DFT results

Within harmonic transition-state theory on r2SCAN+rVV10//rev-vdW-DF2, AlH3F* → AlH2F* + H* on the Al-terminated D0₂₃ ZrAl3(110) surface (remark: the same calculation in rev-vdW-DF2 missed its lab check on barriers; the saddle is mainly another motion than the bond's breaking) is found to have a log₁₀ of the forward rate constant k_f (s⁻¹) at 200 °C of 12.3, a log₁₀ of the forward rate constant k_f (s⁻¹) at 300 °C of 12.4, a log₁₀ of the forward rate constant k_f (s⁻¹) at 400 °C of 12.5 and a base-10 logarithm of the per-site reverse rate constant in s⁻¹ at 300 °C and unit coverages of 9.3.

Within harmonic transition-state theory on r2SCAN+rVV10//rev-vdW-DF2, the reaction H2* → 2 H* on Ir(211) precovered with 2.2 acac per nm² (1.82 nm² cell, acac: acetylacetonate) (remark: the same calculation in rev-vdW-DF2 missed its lab check on clean surfaces' barriers; it may split as it lands; the saddle is mainly another motion than the bond's breaking) is found to have a log₁₀ of the forward rate constant k_f (s⁻¹) at 200 °C of 10.5, a log₁₀ of the forward rate constant k_f (s⁻¹) at 300 °C of 10.7 and a log₁₀ of the forward rate constant k_f (s⁻¹) at 400 °C of 10.8.

Within harmonic transition-state theory on RPBE//rev-vdW-DF2, the reaction [CH3][N]1[SiH2]2[N]([CH3])[C]12[CH3]* → cyclo[C(CH3)N(CH3)SiH2N(CH3)]* on Ni/Si-terminated NiSi(010) (axes b < a < c) (remark: a bond is so stretched that an adsorbate may be little more than its pieces; further bonds break past the saddle) is found to have a log₁₀ of the forward rate constant k_f (s⁻¹) at 200 °C of 8.8, a log₁₀ of the forward rate constant k_f (s⁻¹) at 300 °C of 9.6 and a log₁₀ of the forward rate constant k_f (s⁻¹) at 400 °C of 10.2.

AlClF* → AlF* + Cl* on Al/Ru-terminated RuAl(110) was studied in harmonic transition-state theory on RPBE//rev-vdW-DF2, where its log₁₀ of the forward rate constant k_f (s⁻¹) at 200 °C equals 10.2, its log₁₀ of the forward rate constant k_f (s⁻¹) at 300 °C equals 10.5, its log₁₀ of the forward rate constant k_f (s⁻¹) at 400 °C equals 10.8 and its base-10 logarithm of the per-site reverse rate constant in s⁻¹ at 300 °C and unit coverages equals 10.8.

the reaction Ni(iPr-dad)2* → Ni(CH3CH(CH3)NCHCHNC(CH3)CH3)(iPr-dad)* + H* on Al/Ni-terminated NiAl(110) precovered with 21.9 Ni per nm² (1.64 nm² cell, iPr-dad: 1,4-diisopropyl-1,4-diazabutadiene) was studied in harmonic transition-state theory on r2SCAN+rVV10//rev-vdW-DF2 (remark: the same calculation in rev-vdW-DF2 missed its lab check on clean surfaces' barriers; may include the slab's own magnetism; may be too fast, as any rise to the separated fragments isn't counted), where its log₁₀ of the forward rate constant k_f (s⁻¹) at 200 °C equals 7.6, its log₁₀ of the forward rate constant k_f (s⁻¹) at 300 °C equals 8.6, its log₁₀ of the forward rate constant k_f (s⁻¹) at 400 °C equals 9.3 and its log10 of the reactive uptake coefficient per gas-surface collision at T = 300 °C equals 0.0.

Within harmonic transition-state theory on optB88-vdW//rev-vdW-DF2, the reaction HfH(NH2)(Cp)* → Hf(NH2)(Cp)* + H* on Hf/N-terminated HfN(100) (remark: the same calculation in rev-vdW-DF2 missed its lab check on barriers) is found to have a log₁₀ of the forward rate constant k_f (s⁻¹) at 200 °C of 3.0, a log₁₀ of the forward rate constant k_f (s⁻¹) at 300 °C of 4.8, a log₁₀ of the forward rate constant k_f (s⁻¹) at 400 °C of 6.1 and a base-10 logarithm of the per-site reverse rate constant in s⁻¹ at 300 °C and unit coverages of 9.1.

Within harmonic transition-state theory on rev-vdW-DF2, the reaction Mo(Cp)* → Mo* + (Cp)* on Si-terminated Mo5Si3(110) (remark: this method missed its lab check on barriers; the saddle has no imaginary mode on a rigid slab; a much lower path may exist) is found to have a log₁₀ of the forward rate constant k_f (s⁻¹) at 200 °C of -20.3, a log₁₀ of the forward rate constant k_f (s⁻¹) at 300 °C of -14.7, a log₁₀ of the forward rate constant k_f (s⁻¹) at 400 °C of -10.7 and a base-10 logarithm of the per-site reverse rate constant in s⁻¹ at 300 °C and unit coverages of 8.2.

decomposition of surface-bound SiHOC(CH3)(CHC(CH3)(O)) to adsorbed acetylacetonate and adsorbed SiH on rhodium (100) (acac: acetylacetonate) was studied in harmonic transition-state theory on rev-vdW-DF2 (remark: this method missed its lab check on barriers; the barrier may be too low, as DFT didn't follow the whole path), where its log₁₀ of the forward rate constant k_f (s⁻¹) at 200 °C equals 9.0, its log₁₀ of the forward rate constant k_f (s⁻¹) at 300 °C equals 9.6, its log₁₀ of the forward rate constant k_f (s⁻¹) at 400 °C equals 10.1 and its base-10 logarithm of the per-site reverse rate constant in s⁻¹ at 300 °C and unit coverages equals 6.3.

the reaction Ru(EtCp)(dmpd)* → Ru(CH3C(CH)CHC(CH2)CH3)(EtCp)* + H* on Ru(10-15) precovered with 5.9 NH per nm² (1.69 nm² cell, dmpd: 2,4-dimethylpentadienyl) was studied in harmonic transition-state theory on r2SCAN+rVV10//rev-vdW-DF2 (remark: the same calculation in rev-vdW-DF2 missed its lab check on clean surfaces' barriers; the layer rearranges into a higher form than its reference, and a lower one may exist; the search may have missed a lower arrangement of the layer; may be too fast, as any rise to the separated fragments isn't counted), where its log₁₀ of the forward rate constant k_f (s⁻¹) at 200 °C equals 11.9, its log₁₀ of the forward rate constant k_f (s⁻¹) at 300 °C equals 12.1, its log₁₀ of the forward rate constant k_f (s⁻¹) at 400 °C equals 12.3 and its log10(s_r) at 300 °C, with s_r the reactive sticking coefficient without blocking by the layer equals 0.0.

Within harmonic transition-state theory on optB88-vdW//rev-vdW-DF2, the reaction HI* → H* + I* on Mo(110) precovered with 2.3 acac per nm² (1.75 nm² cell, acac: acetylacetonate) (remark: the same calculation in rev-vdW-DF2 missed its lab check on clean surfaces' barriers; the layer has a lower arrangement that the search missed; the saddle is mainly another motion than the bond's breaking) is found to have a log₁₀ of the forward rate constant k_f (s⁻¹) at 200 °C of 6.7, a log₁₀ of the forward rate constant k_f (s⁻¹) at 300 °C of 7.8 and a log₁₀ of the forward rate constant k_f (s⁻¹) at 400 °C of 8.5.

Within harmonic transition-state theory on rev-vdW-DF2, CoH(PF3)4* dissociation to Co(PF3)4* and H* on the Co/Si-terminated CoSi(100) surface at a preadsorbed I coverage of 3.8 nm⁻² (cell cross-section 1.56 nm^2) (remark: this method missed its lab check on clean surfaces' barriers; the search may have missed a lower arrangement of the layer; may be too fast, as any rise to the separated fragments isn't counted) is found to have a log₁₀ of the forward rate constant k_f (s⁻¹) at 200 °C of 4.9, a log₁₀ of the forward rate constant k_f (s⁻¹) at 300 °C of 6.2 and a log₁₀ of the forward rate constant k_f (s⁻¹) at 400 °C of 7.2.

the dissociation of adsorbed BF2 into adsorbed BF and F on Pt(111) was studied in harmonic transition-state theory on optB88-vdW//rev-vdW-DF2 (remark: the same calculation in rev-vdW-DF2 missed its lab check on barriers), where its log₁₀ of the forward rate constant k_f (s⁻¹) at 200 °C equals -2.4, its log₁₀ of the forward rate constant k_f (s⁻¹) at 300 °C equals 0.2, its log₁₀ of the forward rate constant k_f (s⁻¹) at 400 °C equals 2.0 and its base-10 logarithm of the per-site reverse rate constant in s⁻¹ at 300 °C and unit coverages equals 10.6.

Within harmonic transition-state theory on rev-vdW-DF2, SiH3N(CH3)2* → SiH2N(CH3)2* + H* on Br-precovered, Si-terminated TaSi2(10-12) (7.9 Br/nm²) (cell cross-section 1.53 nm^2) (remark: this method missed its lab check on clean surfaces' barriers; the surface itself rearranges; an adsorbed state may be short-lived; it may split as it lands; the layer has a lower arrangement that the search missed; the layer rearranges into a higher form than its reference, and a lower one may exist; may include a further rebuilding of the surface; may be too fast, as any rise to the separated fragments isn't counted) is found to have a log₁₀ of the forward rate constant k_f (s⁻¹) at 200 °C of -2.2, a log₁₀ of the forward rate constant k_f (s⁻¹) at 300 °C of 0.0 and a log₁₀ of the forward rate constant k_f (s⁻¹) at 400 °C of 1.6.

Within harmonic transition-state theory on optB88-vdW//rev-vdW-DF2, the reaction SiHCl3* → SiHCl2* + Cl* on Si-terminated PtSi(011) (axes b < a < c) precovered with 3.8 CH2CHCH2 per nm² (cell cross-section 1.58 nm^2) (remark: the same calculation in rev-vdW-DF2 missed its lab check on clean surfaces' barriers; the barrier may be too high, as the path starts above the reactants' lowest state; the layer rearranges into a higher form than its reference, and a lower one may exist; DFT didn't follow the whole path) is found to have a log₁₀ of the forward rate constant k_f (s⁻¹) at 200 °C of -3.3, a log₁₀ of the forward rate constant k_f (s⁻¹) at 300 °C of -0.8, a log₁₀ of the forward rate constant k_f (s⁻¹) at 400 °C of 1.0, a base-10 logarithm of the per-site reverse rate constant in s⁻¹ at 300 °C and unit coverages of -9.6 and a log10(s_r) at 300 °C, with s_r the reactive sticking coefficient without blocking by the layer of -12.0.